Computed values

Calculations on the reaction Ru(dmpd)2* → Ru(CH3C(CH)CHC(CH2)CH3)(dmpd)* + H* on Ru(0001) precovered with 5.0 O per nm² (1.59 nm² cell, dmpd: 2,4-dimethylpentadienyl) with rev-vdW-DF2 (remark: this method missed its lab check on clean surfaces' barriers; any barrier to entering the layer is left out) yield an energy of the transition state relative to the gas-phase reactant of -0.99 eV.

With optB88-vdW//rev-vdW-DF2, we obtain for SiH3Cl* dissociation into SiH2Cl* and H* on the Si-terminated (112) surface of tetragonal WSi2 with 16.9 preadsorbed F atoms per nm² (1.24 nm² surface supercell) (remark: the same calculation in rev-vdW-DF2 missed its lab check on clean surfaces' barriers; the layer has a lower arrangement that the search missed; the barrier may be too high, as the path starts above the reactants' lowest state; the surface itself rearranges; the layer rearranges into a higher form than its reference, and a lower one may exist; may include a further rebuilding of the surface) an energy of the transition state relative to the gas-phase reactant of 2.02 eV.

Calculations on N2H4* → NH2NH* + H* on Rh(111) at a MeCp precoverage of 1.9 nm⁻² (1.57 nm² surface supercell) with r²SCAN+rVV10//rev-vdW-DF2 (remark: the same calculation in rev-vdW-DF2 missed its lab check on clean surfaces' barriers; any barrier to entering the layer is left out; the slab's lower magnetic state isn't used) yield an energy of the transition state relative to the gas-phase reactant of -0.56 eV.

Calculations on MoOCl3(ads) → MoCl3(ads) + O(ads) on Mo(110) at a C2H5 precoverage of 3.6 nm⁻² (1.12 nm² surface supercell) with rev-vdW-DF2 (remark: this method missed its lab check on clean surfaces' barriers; the layer rearranges into a higher form than its reference, and a lower one may exist; only an estimate, as no saddle converged) yield an energy of the transition state relative to the gas-phase reactant of -4.11 eV and an energy of the transition state less that on the clean surface, both relative to the gas of 0.68 eV.